First-principles data

Calculations on the B_Ge defect in α-quartz GeO₂ (charge 0, spin 1/2, about C1 symmetry, nucleus: Ge with 4 O at 1.73 to 1.78 Å, 1.78 Å from the atom with the most spin) with HSE06 (remark: the isotropic part lacks core polarization) yield a smallest-magnitude principal value of the ⁷³Ge hyperfine tensor of 23.2 MHz, an intermediate-magnitude principal value of the ⁷³Ge hyperfine tensor of 23.7 MHz and a germanium-73 hyperfine interaction along the principal axis of strongest coupling of 24.8 MHz. With HSE06, we obtain for the N_Ge defect in diamond-cubic Ge (at the measured lattice, charge 0, spin 1/2, about C3v symmetry, nucleus: Ge with 4 Ge at 2.45 to 2.48 Å, 4.21 Å from the atom with the most spin, mean of 6 alike) (remark: probably depends on the cell's size; sensitive to the k-mesh; rough, as it's sensitive to the k-mesh; the isotropic part lacks core polarization) a smallest-magnitude principal value of the ⁷³Ge hyperfine tensor of -13.4 MHz, an intermediate-magnitude principal value of the ⁷³Ge hyperfine tensor of -13.8 MHz and a germanium-73 hyperfine interaction along the principal axis of strongest coupling of -15.4 MHz. With HSE06, we obtain for the Geᵢ defect in zincblende Si₀.₅Ge₀.₅ (an ordered alloy, charge +1, spin 1/2, about Cs symmetry, nucleus: Ge with 4 Ge at 2.44 to 2.60 Å and 1 Si at 2.47 Å, part of the defect, 2.47 Å from the atom with the most spin) (remark: this charge is never the stable one; the isotropic part lacks core polarization) a smallest-magnitude principal value of the ⁷³Ge hyperfine tensor of -31.3 MHz, an intermediate-magnitude principal value of the ⁷³Ge hyperfine tensor of -31.7 MHz and a germanium-73 hyperfine interaction along the principal axis of strongest coupling of -36.4 MHz.